formula & symmetry & case & functional & Drude plasma energy ħω_p [eV] \\
\hline
Hg3Cd & P63/mmc & - & r²SCAN+rVV10, from the optical spectrum & 7.36 \\
In₃Sr & P6₃/mmc & - & r²SCAN, from the optical spectrum & 5.17 \\
YPt2 & Fd-3m & - & r²SCAN, from the optical spectrum & 3.73 \\
Cd₃Hg₅Se₄ & P3m1 & - & r²SCAN+rVV10, from the optical spectrum & 2.19 \\
TaTe₃ & P2₁/m & wavelength: 633, thickness: 10 & r²SCAN, from the optical spectrum & 3.55 \\
Cu₂BaP₂ & I4/mmm & - & r²SCAN+rVV10, from the optical spectrum & 4.58 \\
PtNaB & Pbam & wavelength: 633, thickness: 10 & PBEsol, from the optical spectrum & 4.27 \\
In₆Pt₂Pd & P3̄m1 & - & r²SCAN, from the optical spectrum & 7.58 \\